Compound, Symmetry, Case, Functional, Remark, Anisotropic component (A∥ − A_iso)/2 of the ⁹¹Zr hyperfine tensor [MHz]
monoclinic ZrO2, P2_1/c, "Sc_Zr–N_O center, charge +1, spin 1/2, on the O site with 3 Zr at a mean 2.09 Å, about C1 symmetry, nucleus: Zr with 7 O at 2.04 to 2.29 Å, 3.11 Å from the atom with the most spin", r2SCAN on HSE06 geometries, the isotropic part lacks core polarization; in a test radical the isotropic part was over 25% off the all-electron value, -2.83
HfZrO4, Pc, "Cr on Hf's site, polar orthorhombic phase, Hf and Zr in alternate (001) planes, charge +1, spin 1/2, about C1 symmetry, nucleus: Zr with 7 O at 2.03 to 2.30 Å, 3.33 Å from the atom with the most spin", r2SCAN on HSE06 geometries, hardly checked against measurements for such a metal; may be spin-contaminated; the isotropic part lacks core polarization; in a test radical the isotropic part was over 25% off the all-electron value, -1.32
ZrSiO4, I41/amd, "Y on Zr's site, charge +1, spin 1, about C1 symmetry, nucleus: Zr with 8 O at 2.06 to 2.31 Å, 7.08 Å from the atom with the most spin", PBEsol on HSE06 geometries, the isotropic part lacks core polarization, 0.19